orthorhombic TaAu₅ (Cmmm, orthorhombic) | r2SCAN+rVV10 | volume: 17 Å^3/atom